First-principles data

Task: estimate the DD-RSH-CAM, as a correction to r2SCAN result for ordered Mg0.2Zn0.8Te(10-10) (space group P3m1).
Answer: electron affinity (EA) from the DD-RSH-CAM hybrid functional 3.29 eV and IP (DD-RSH-CAM, most stable surface) 6.00 eV

Q: What does DD-RSH-CAM, as a correction to r2SCAN give for O3 Sn1 Tl2(101) (space group Pnma)?
A: The electron affinity (EA) from the DD-RSH-CAM hybrid functional is 2.73 eV and the IP (DD-RSH-CAM, most stable surface) is 4.81 eV.